Computed values

WMoSSe3 (space group P3m1), +2% uniaxial strain along [11-20] by PBE+D3(BJ) → hole mass (harmonic mean over directions) 0.785 m_e, energy relative to the unstrained cell 4.349 meV/atom, uniaxial stress, positive in tension 3.606 GPa
ordered InSb0.2As0.8 (space group I-4m2) by vdW-DF → volume 32.9 Å³ per atom